First-principles data

r²SCAN run on hexagonal GaN [P6_3mc, no. 186], wurtzite structure, in compression along [0001], other stresses relaxed finished: lateral strain normal to both the load axis and [2-1-10] at 0.8% axial compression = 0.2 %, lateral strain normal to both the load axis and [2-1-10] at 2% axial compression = 0.4 %, lateral strain normal to both the load axis and [2-1-10] at 4% axial compression = 0.9 %, lateral strain normal to both the load axis and [2-1-10] at 6% axial compression = 1.4 %, lateral strain normal to both the load axis and [2-1-10] at 8% axial compression = 2.0 %, lateral strain normal to both the load axis and [2-1-10] at 10% axial compression = 2.6 %
r²SCAN run on cubic W [Im-3m, no. 229], in tension along [211], other stresses relaxed finished: ε_trans along [01-1] at ε_axial = +15% = -5.4 %, ε_trans along [01-1] at ε_axial = +16.2% = -6.2 %, ε_trans along [01-1] at ε_axial = +17.5% = -6.9 %, ε_trans along [01-1] at ε_axial = +18.8% = -7.8 %, ε_trans along [01-1] at ε_axial = +20% = -9.2 %
r²SCAN run on cubic Mo [Im-3m, no. 229], in tension along [211], other stresses relaxed finished: ε_trans along [01-1] at ε_axial = +15% = -5.1 %, ε_trans along [01-1] at ε_axial = +17.5% = -6.1 %, ε_trans along [01-1] at ε_axial = +20% = -7.5 %, ε_trans along [01-1] at ε_axial = +21.2% = -8.2 %, ε_trans along [01-1] at ε_axial = +22.5% = -9.8 %
r²SCAN run on cubic SiC [F-43m, no. 216], in tension along [100], other stresses relaxed finished: ε_trans along [010] at ε_axial = +1% = -0.2 %, ε_trans along [010] at ε_axial = +2.5% = -0.6 %, ε_trans along [010] at ε_axial = +5% = -1.0 %, ε_trans along [010] at ε_axial = +7.5% = -1.4 %, ε_trans along [010] at ε_axial = +10% = -1.7 %, ε_trans along [010] at ε_axial = +12.5% = -2.0 %